{"compound": "beta-Ga2O3", "system": "Ca-H pair (Ca_Ga–H_i), most stable configuration of each charge state", "method": "DFT-HSE06", "remark": "the supercell may bias an open shell's anisotropy; it may have changed its form; not checked against measurements", "ε(+1/0) − E_VBM at -2% biaxial (001) strain [eV]": 0.503}